Computed values

Ag2SiSeTe2 in Cmc2_1, No. 36 by r²SCAN => electron effective mass m* 0.13 m₀
Sc8Si4TeSe3 in R-3m, No. 166 by PET-OMat-S (machine-learned potential) => enthalpy of formation -1.10 eV/atom
Ca3Sr4(110) surface in I4/mmm, No. 139, 9.7 Å thick film by optB88-vdW (remark: doubtful: it includes the strain energy of another functional's geometry) => surface energy 0.43 J m⁻²
Ta2O5 (ditantalum pentoxide) in Cmmm, No. 65, vanadium atom occupying a Ta lattice site, 1 out of 8 by PBEsol+U => calculated largest gap near EF 1.935 eV, calculated occupied-unoccupied gap 1.935 eV [lab value: undoped Ta2O5 (phase not stated): band gap 4.2 eV (300 K)]
Ga4InAs4Sb in Cm, No. 8, neutral Ga-site vacancy (site 3 of 4), 30-atom cell, chemical potentials of the pure elements by DFT-LDA => formation energy 3.02 eV
Pd3Pt4Sb(100) surface in I4/mmm, No. 139, 9.9 Å thick film by HSE => calculated bandgap 0.00 eV
Al8LaMg3 in P3m1, No. 156, Ge atom occupying an Al lattice site (site 1 of 4), dopant: Ge, 4.17% by HISS => density of electronic states g(E) within roughly 0.4 eV on either side of the Fermi level 0.326 states/eV per atom
AlGaInSb3 in Amm2, No. 38, Si atom occupying an Al lattice site, 1 out of 4 by HSE => density of electronic states g(E) within roughly 0.4 eV on either side of the Fermi level 0.279 states/eV per atom